Simulation summary

With SevenNet-0 (machine-learned potential), we obtain for the neutral $\mathrm{V_{O}}$ defect (site 3 of 4) in HfTiSi$_2$O$_8$ (space group P3, No. 143) (36 atoms per supercell, pure elements as reference) a defect formation energy of 5.92 eV.
Calculations on a neutral Sr vacancy in Sr2Rh4NiSb3 (space group P-4m2) (30-atom cell, from the pure elements) with GGA-PBEsol yield a defect formation energy of 3.46 eV.